Calculated properties

Calculations on TiTaC2 in I41/amd with phonons alone in r2SCAN, at 300 K yield an electron mean free path λ at 300 K (r2SCAN) of 6.2 nm.
Calculations on DyPdCuSi2 in I-4m2 with phonons alone in r2SCAN, at 300 K yield an electron mean free path λ at 300 K (r2SCAN) of 11.9 nm.
Calculations on hexagonal U2Mo with phonons alone in r2SCAN, at 300 K yield an electron mean free path λ at 300 K (r2SCAN) of 2.4 nm.
With phonons alone in r2SCAN, at 300 K, we obtain for Li6Al2Si in P-3m1 an electron mean free path λ at 300 K (r2SCAN) of 10.1 nm.
With phonons alone in r2SCAN, at 300 K, we obtain for Sc3Hf3Os4Ir2 in P-3m1 an electron mean free path λ at 300 K (r2SCAN) of 87.2 nm.
With phonons alone in r2SCAN, at 300 K, we obtain for InNbS2 in P-6m2 an electron mean free path λ at 300 K (r2SCAN) of 5.4 nm.
With phonons alone in r2SCAN, at 300 K, we obtain for MgCoGe in P4/nmm an electron mean free path λ at 300 K (r2SCAN) of 8.3 nm.
With phonons alone in r2SCAN, at 300 K, we obtain for Tb2Ni6InAl9 in P6/mmm an electron mean free path λ at 300 K (r2SCAN) of 12.1 nm.
With phonons alone in r2SCAN, at 300 K, we obtain for ordered LiMg0.5Hg0.5 in Fm-3m an electron mean free path λ at 300 K (r2SCAN) of 10.0 nm.
Calculations on Ni3PtZn4 in P4/mmm with phonons alone in r2SCAN, at 300 K yield an electron mean free path λ at 300 K (r2SCAN) of 28.0 nm.
With phonons alone in r2SCAN, at 300 K, we obtain for Hf3Be2C4 in R-3m an electron mean free path λ at 300 K (r2SCAN) of 21.5 nm.
With phonons alone in r2SCAN, at 300 K, we obtain for Dy2RhAg in Fm-3m an electron mean free path λ at 300 K (r2SCAN) of 7.5 nm.